Calculated properties

(O$_{2}$)_S in free-standing monolayer 2H-MoS$_{2}$ | HSE (remark: a lower bound, as the guest's own compounds aren't counted; not checked against measurements) | ΔE$_{f}$, neutral charge state, Mo-rich, O supplied by O$_{2}$ gas -2.80 eV | ΔE$_{f}$, neutral charge state, S-rich, O supplied by O$_{2}$ gas -1.34 eV
amorphous fluorinated silicon oxide (SiOF) with 7 at.% fluorine (simulation cell Si$_{36}$F$_{8}$O$_{68}$), one Cl2 molecule, bottleneck of one cell, ring = 11 Si + 11 O, d(bottleneck center–nearest atom) = 2.14 Å in the unperturbed host, guest–host d$_{min}$ = 2.73 Å for Cl···O | rev-vdW-DF2 on r2SCAN+rVV10 geometries (remark: not checked against measurements; the glass is a bond-switching model) | activation energy of permeability (peak of the lowest-barrier path across the glass, gas-phase reference) 1.49 eV | overall diffusion barrier along the optimal minimum-energy path (MEP) through the glass, referenced to the lowest-energy site 1.96 eV
amorphous In-Zn oxide (In:Zn = 1:5), O atom (bonded to 4 Zn; 2.90 Å from the defect) at an O vacancy (charge 0; the missing O was bonded to 1 In and 3 Zn; nearest metals Zn at 1.6 Å, Zn at 1.7 Å, In at 2.2 Å, Zn at 2.6 Å and Zn at 3.1 Å) | r²SCAN (remark: not checked against measurements; a learned potential made the glass; with the core hole its sign may differ) | O 1s XPS binding energy shift (initial-state approximation) referenced to the mean of all O sites in the defect-free film -0.24 eV | initial-state O 1s core-level shift (CLS) from the same atom's binding energy in the pristine structure 0.02 eV
gas-phase dissociative ionization e⁻ + SeMeBr → SeMe + Br⁺ + 2 e⁻ | ωB97M-V//ωB97X-D3(BJ) (remark: not checked against measurements) | thermochemical threshold at 0 K 13.79 eV
the gas-phase ligand exchange CuCl + SiH(CH3)3 → CuH + SiCl(CH3)3 | ωB97M-V//ωB97X-D3(BJ) (remark: not checked against measurements; the saddle lies below the separated products) | enthalpic barrier at 298 K from infinitely separated reactants along the singlet reaction path -3.0 kJ mol⁻¹
Si(100) (2×1) reconstructed surface with every dimer atom capped by one H, bis(ethylcyclopentadienyl)ruthenium adsorbed on a full inhibitor layer of butylphosphonic acid (bound by BuPO3H2 + H* → PC4H10O3* + H2; 5.1 per nm²), in-plane cell area 1.18 nm² | rev-vdW-DF2//r2SCAN+rVV10 (remark: not checked against measurements) | adsorption energy for molecular (undissociated) adsorption, negative if favorable -0.55 eV
isolated Cu atom adsorbed on Rh(111) covered by two pseudomorphic Ir overlayers | transition-state theory on RPBE with PBEsol's prefactor (remark: not checked against measurements; the added element's arrangement is assumed; only a scale, as the barrier is under 3 kT) | Γ$_{hop}$ per path in the easiest direction at 250 °C 1.2e+11 s⁻¹ | Γ$_{hop}$ per path in the easiest direction at 400 °C 2.3e+11 s⁻¹
amorphous In-Zn oxide (In:Zn = 2:1), Zn atom (neighbours O at 2.03, 2.04, 2.08 and 2.20 Å; H at 1.74 Å; nearest metal Zn at 2.87 Å; 1.74 Å from the defect) at an O vacancy holding one H (charge +1; as H on metal; the missing O was bonded to 2 In and 2 Zn; nearest metals In at 2.1 Å, Zn at 2.2 Å, Zn at 2.6 Å, In at 2.6 Å and Zn at 3.3 Å) | LAK ΔSCF on r2SCAN geometries (remark: not checked against measurements; a learned potential made the glass; without the cell's charged background, about 0.2 eV higher per unit of positive charge) | Zn 2p XPS binding energy shift vs. the mean over Zn atoms in the defect-free film 0.00 eV
non-crystalline SiO$_{2}$ with 4.1 surface OH groups per square nanometer, reaction O-[C5H13O2Si]* + Hf(MeCp)2Me(OMe) → O-Hf(MeCp)2(OMe)* + [C5H13O2Si]Me (Hf(MeCp)2Me(OMe) = methoxo(methyl)bis(methylcyclopentadienyl)hafnium) at a full inhibitor layer of trimethoxy(propyl)silane (bound by Si(nPr)(OMe)3 + H* → SiC5H13O2* + CH4O; 2.8 per nm²), less one molecule per cell,, in-plane cell area 1.45 nm² | ωB97M-V//r2SCAN+rVV10 (remark: not checked against measurements; one patch of a glass that a learned potential made; the separated products may be too high; the slab has a lower form) | overall reaction energy, separated reactants to separated products -0.55 eV
α-CNb$_{2}$ in Pnma, r2SCAN-relaxed structure, b < c < a | GGA-PBEsol | ⟨v$_{F}$⟩ 3.45 ×10⁵ m/s
hydroxylated monoclinic ZrO$_{2}$ ($\bar{1}$11) surface with a bridging OH density of 4.5 nm⁻², reaction C3H9Si* + H2 → C3H10Si + H* at a full inhibitor layer of (dimethylamino)trimethylsilane (bound by SiMe3(NMe2) + H* → SiC3H9* + C2H7N; 3.0 per nm²), at a gas pressure of 10 Pa, in a 1.33 nm² simulation cell | transition-state theory on r2SCAN+rVV10 (remark: this method missed its lab check on layers' densities and losses; with estimated vibrations) | log10 of the frequency factor for reaction of the adsorbed molecule in s⁻¹ at 250 °C 8.7 | log10(k/s⁻¹) from the adsorbed state at 250 °C -11.1
a-Si$_{3}$N$_{4}$ with 4.3 NH$_{2}$/nm² and 4.3 NH/nm², reaction Mo(C6H6)2 → Mo(C6H6)* + C6H6 at a full inhibitor layer of acetylacetone (enol) (bound by Hacac + NH2* → C5H7O2* + NH3; 3.4 per nm²), less one molecule per cell,, in-plane cell area 1.16 nm² | HSE06-D3(BJ)//r2SCAN+rVV10 (remark: not checked against measurements; a structure isn't fully relaxed; its edge-sharing tetrahedra may be unusually reactive; one patch of a glass that a learned potential made; the slab has a lower form) | reaction energy from the separated reactants to the adsorbed products 1.56 eV